{"formula": "MgZnSe2", "sg": "P3m1", "xc": "MACE-MPA-0 (machine-learned potential)", "polycrystalline shear modulus in the Voigt-Reuss-Hill approximation [GPa]": 20.86, "aggregate Young's modulus Y (VRH) [GPa]": 55.03, "elastic stiffness c11 [GPa]": 80.83, "elastic stiffness c12 [GPa]": 40.09, "elastic stiffness c13 [GPa]": 30.43, "elastic stiffness c33 [GPa]": 93.12}
{"formula": "SiO2 (silicon(IV) oxide)", "sg": "Ibam", "case": "pressurized to 8 GPa", "xc": "HSE06@PBE", "theoretical VBM–CBM gap [eV]": 6.98, "measured": "SiO2 (phase not stated) at ambient pressure: band gap 9.0 eV (300 K)"}
{"formula": "LiAg7", "sg": "Fm-3m", "case": "-1.6% uniaxial strain along [110]", "xc": "RPBE", "theoretical VBM–CBM gap [eV]": 0.00}
{"formula": "MgNiZn", "sg": "Imma", "case": "-2.25% uniaxial strain along [100]", "xc": "PBEsol", "density of electronic states g(E) within roughly 0.2 eV on either side of the Fermi level [states/eV per atom]": 0.427, "E_strain [meV atom⁻¹]": 3.547, "stress along the uniaxial loading direction (positive for tension) [GPa]": -3.589}
{"formula": "InTaCl8", "sg": "P2", "xc": "PET-OMat-S+D3(BJ) (machine-learned potential)", "polycrystalline shear modulus in the Voigt-Reuss-Hill approximation [GPa]": 5.56, "aggregate Young's modulus Y (VRH) [GPa]": 13.99, "ν (Hill average)": 0.258}
{"formula": "InGaAl2Se6", "sg": "Pm", "xc": "PBEsol", "hole effective mass (harmonic mean over directions) [m₀]": 0.726}
{"formula": "NbSe2", "case": "sheet, +1.5% biaxial strain in its plane", "xc": "PBE", "mean distance to the closest neighbouring atom [Å]": 2.628, "thickness d from the bottommost to the topmost atom [Å]": 3.323, "shortest Nb–X distance (X in the first shell) [Å]": 2.628, "maximum distance from Nb to its first-shell neighbors [Å]": 2.628}
{"formula": "PdCrO2", "sg": "C2/m", "case": "-0.75% biaxial strain in the (010) plane", "xc": "MACE-MPA-0 (machine-learned potential)", "E_strain [meV atom⁻¹]": 1.271, "mean in-plane stress (negative in compression) [GPa]": -2.285}